amorphous SiO₂ with 4.1 OH per 100 Å² of surface, tricarbonyl(trimethylenemethane)ruthenium adsorbed on a full inhibitor layer of 1,2,4-triazole (bound by triazole + OH* → C2H2N3* + H2O; 3.4 per nm²), slab cell with a surface area of 1.45 nm²
functional: optB88-vdW//r²SCAN+rVV10
remark: not checked against measurements; one patch of a glass that a learned potential made; the slab has a lower form
molecular adsorption energy (negative if bound): -0.77 eV